DFT results

With HSE06, we obtain for the Ba2CaWN4(101) surface in Fddd (Ba termination above Ca, from the bulk band edges) an ionization potential of 2.39 eV.

With r2SCAN+U, we obtain for the triclinic perovskite BiNiO3(-112) surface (half a layer of O termination above half a layer of O, 2 O and O, from the bulk band edges) an ionization potential of 5.88 eV.

Calculations on the DyPS4(112) surface in I41/acd (S termination above half a layer of S and S, from the bulk band edges) with HSE06 (remark: 4f levels left out) yield an ionization potential of 7.27 eV.

Calculations on the C3H8Cl5N2NaO2Os(101) surface in P-1 (H termination above O, from the bulk band edges) with HSE06 yield an ionization potential of 6.45 eV.